First-principles data

We ran PBEsol on r2SCAN geometries on Ca solute in Ta (tantalum metal) [Im-3m] (remark: the same calculation in r2SCAN missed its lab check on differences between solutes; may not be converged with the cell's size; this route is in doubt) and found that its Q_vac (equilibrium, from the most stable site) is 3.19 eV.

We ran RPBE on r2SCAN geometries on Os solute in Au (gold) [Fm-3m] (remark: the same calculation in r2SCAN missed its lab check on differences between solutes; a moment differs between the k-meshes; this route is in doubt) and found that its Q_vac (equilibrium, from the most stable site) is 1.69 eV.

We ran DFT (r2SCAN) on Hf solute in W (tungsten) [Pm-3n] (remark: this method missed its lab check on differences between solutes) and found that its Q_vac (equilibrium, from the most stable site) is 6.94 eV.